Calculated properties

| crystal | symmetry | case | method | remark | result |
|---|---|---|---|---|---|
| antipolar Pbca-Hf0.5Zr0.5O2 with 6.25% of the host cations replaced by tin | - | lattice-matched to the polar phase's (001) plane under +2% biaxial strain, own minimum-energy orientation, cation disorder from a single Hf15Zr15Sn2O64 SQS | DFT-LDA | not checked against measurements | shortest edge of the pseudocubic cell 4.886 Å; middle edge of the pseudocubic cell 5.095 Å; longest edge of the pseudocubic cell 5.305 Å |
| gaseous Bi(OH)2 | - | name: dihydroxobismuth | binary-encounter-Bethe (BEB) theory on G0W0 levels//ωB97X-D3(BJ) | this method missed its lab check | peak total electron-impact ionization cross section 8.87 Å² |
| face-centered cubic platinum | - | diffusion of Pt-site In via Pt vacancies, path: the lowest for long-range travel | RPBE | - | migration barrier 1.14 eV |
| Al(CH3CH(CH2)CH3)3 adsorbed on Al-terminated θ-CuAl2(001) precovered with 2.7 (Cp) per nm² | - | slab area 1.83 × 10⁻¹⁴ cm² per cell | rev-vdW-DF2 | - | net Bader charge on the adsorbate -0.02 e; work function change on adsorption 0.36 eV; highest harmonic wavenumber of the adsorbate 3023 cm-1 |
| reaction of adsorbed cyclo[CH2CHCHCH2CHCHCHCH] with adsorbed O to adsorbed cyclo[CH2CHCHCHCHCHCHCH] and OH on Rh(100) | - | - | harmonic transition-state theory on RPBE//rev-vdW-DF2 | - | log10 of the forward rate constant in s⁻¹ (200 °C, per site at unit coverages) 1.5; log10 of the forward rate constant in s⁻¹ (300 °C, per site at unit coverages) 3.4; log10 of the forward rate constant in s⁻¹ (400 °C, per site at unit coverages) 4.8; log10 of the backward rate constant in s⁻¹ (300 °C, per site at unit coverages) -1.6 |
| bulk CdTe (F-43m) in which 6.25% of the tellurium sites are occupied by antimony (impurity density 9.0×10²⁰ cm⁻³) | - | neutral dopant repeated periodically, cell clamped at the dopant-free r2SCAN+rVV10 lattice, SO coupling ignored | r²SCAN | the same calculation in HSE06 missed its lab check | rise of the absorption edge (undoped host with as many holes in rigid bands) 0.386 eV; optical effective mass (undoped host with as many holes in rigid bands) 0.637 m_e; unscreened plasma energy (undoped host with as many holes in rigid bands) 1.40 eV |
| cleavage of Si–P in Si(OH)3–PH2 by OH⁻ (aq.), phosphorus-doped Si cluster model | - | associative pathway, 3 additional explicit waters, etchant concentration 1 mol/L | r²SCAN-D4/SMD//B3LYP-D4 | this method missed its lab check | Gibbs energy of the reactant complex relative to the separated reactants (25 °C) -19.2 kJ/mol; Gibbs energy of the first transition state relative to the separated reactants (Si-O forms and H transfer, 25 °C) 36.2 kJ/mol; Gibbs energy of the first intermediate relative to the separated reactants (adduct, 25 °C) 11.1 kJ/mol; Gibbs energy of the second intermediate relative to the separated reactants (with the bond broken and a new group on the center, 25 °C) -41.6 kJ/mol; Gibbs energy of the third transition state relative to the separated reactants (H transfer, 25 °C) -39.7 kJ/mol; Gibbs energy of the product complex relative to the separated reactants (25 °C) -90.2 kJ/mol |
| a-SiO2-coated a-InGaZnO4 | - | O vacancy (charge 0; 3.2 Å into the amorphous SiO2 from the interface; nearest its centre are Si at 1.3 Å, Si at 1.4 Å and O at 2.2 Å) in a stack | PBEsol on HSE06 geometries | atoms' shifts narrowly missed their lab check; one small model of the interface | initial-state O 1s binding-energy shift caused by the defect (one atom 3.7 Å from the defect's centre) 0.20 eV; initial-state Si 2p binding-energy shift caused by the defect (mean over 2 atoms 3.8 Å from the defect's centre) 0.00 eV; initial-state Zn 2p binding-energy shift caused by the defect (one atom 3.9 Å from the defect's centre) 0.09 eV; initial-state Si 2p binding-energy shift caused by the defect (one atom 4.0 Å from the defect's centre) 0.03 eV |
| excess chlorine atom in a-Ti42Si8N50 | - | in one cell, at the highest saddle of the easiest endless path, with nearby atoms Ti 2.24, Ti 2.37, Si 2.44, Ti 2.47, N 2.57 Å away, without zero-point energy | PBEsol on rescaled r²SCAN geometries | not checked against measurements; a most stable site has a host atom moved to another place, and a lower one may have been missed; for H in metallic glasses such barriers are mostly above the measured ones; a learned potential made the glass | activation energy of diffusion 3.72 eV |
| wurtzite aluminum nitride | - | N interstitial neighboring a N interstitial, charge -1, C1 symmetry, local vibrational mode: the 3rd highest of 3 found about its light atoms | RPBE at r²SCAN's lattice | the defect has a further local mode, which wasn't calculated | harmonic wavenumber 967 cm-1 |
| (110)-oriented germanium with hydrogen surface termination outside the reaction site | - | band of the rock of BH2 bonded to two Ge (mixed with the twist of BH2 bonded to two Ge; one mode per cell) at the reacting site after the step B2H6(g) → BH3* + BH3(g) (at two bonded surface atoms (bare Ge and bare Ge)), computational cell 1.4 nm² in area | GGA-PBEsol | not checked against measurements; the product may have lower forms | infrared intensity (per cell, field normal to the surface) 0.1 km/mol |
| transfer of one chlorine atom from NiCl2* to the surface, leaving NiCl*, on NiAl(110) (Al/Ni-terminated, 5.3 preadsorbed C2H5/nm²) | - | slab area 0.94 × 10⁻¹⁴ cm² per cell | RPBE//rev-vdW-DF2 | an adsorbed state may be short-lived; the layer rearranges into a lower form than its reference; the layer has a lower arrangement that the search missed; the saddle has no imaginary mode on a rigid slab; counts from the reactant's rearranged layer; the top may be too high, as its layer is in a higher form than the reactant's | reverse activation barrier from the separately adsorbed products 1.40 eV |
| anatase titanium dioxide | I41/amd | diffusion of O-site S via O vacancies, path: the lowest for long-range travel, charge +2 | r²SCAN | not checked against measurements | migration barrier 2.00 eV |
| gaseous IrH(Me-amd)(OH)(CO) | - | Me-amd: N,N'-dimethylacetamidinate | ωB97X-D3(BJ) | - | dipole moment 4.00 D |
| amorphous InZnO_x (In/Zn = 1/5) | - | Zn atom (bonded to 4 O; 2.85 Å from the defect) at interstitial H (charge +1; as a hydroxyl; nearest metals Zn at 2.3 Å, Zn at 2.4 Å, Zn at 2.8 Å, Zn at 2.8 Å and Zn at 2.8 Å) | HSE06 on r²SCAN geometries | such values missed their lab check; a learned potential made the glass | quadrupole coupling C_Q of ⁶⁷Zn -16.9 MHz |
| interstitial O at the asymmetric 35.4° grain boundary (1 -4 1)/(-11 -4 5) (Σ27) in fcc Ir | - | site ranked 112 of 123 from the most stable by a learned potential, 1.06 solute atoms per nm² | PBEsol + spin-orbit coupling + Landauer transport | the same calculation in r2SCAN missed its lab check on pure metals' clean boundaries | specific resistance added to the clean boundary's 0.097 fΩ m²; specific resistance 0.746 fΩ m²; mean electron reflection probability (incident from the (1 -4 1) grain) 59.2 %; mean electron reflection probability (incident from the (-11 -4 5) grain) 58.9 %; Landauer conductance per area 0.7915 ×10¹⁵ S/m² |